Calculated properties

At the r²SCAN level, ScIr4Sn6 [I-42m] (remark: metallic, and in good metals electrons carry most of the heat) shows a B/G of 2.35, a longitudinal speed of sound of 4.49 km/s, a shear wave velocity of 2.34 km/s, an average sound velocity of 2.62 km/s, a Debye temperature T$_D$ of 282 K and a lower limit of lattice thermal conductivity of 0.67 W/(m K).